Simulation summary

trigonal BaBiSbO6 (No. 163), antimony-site silicon, Δμ from equilibrium with the host's decomposition products | r²SCAN with HSE06 band edges (remark: further charges may be stable) | defect formation energy at the valence band maximum (q = 0) 2.30 eV | defect formation energy at the valence band maximum (q = -1) 4.23 eV
ferroelectric barium aluminate(10-11) surface, O termination above 2 O, from the bulk band edges | r2SCAN | electron affinity (EA) 1.40 eV